Simulation summary

formula & case & functional & remark & vertical level above valence band of In0.5Ga0.5As (charge -1 to 0) [eV] & relaxation energy after the vertical transition (charge -1 to 0) [eV] & mass-weighted displacement ΔQ between the charge states (0/-1) [amu^½ Å] \\
\hline
•Ga≡As3 defect near the Al₂O₃/In₀.₅Ga₀.₅As(110) interface & 0.8 Å into the In0.5Ga0.5As from interface 2, the lower (110) face of In0.5Ga0.5As against Al2O3 & HSE06 & one site in one model; one charge is only metastable; this method failed its lab check on Si and SiC & 0.64 & 0.60 & 5.8 \\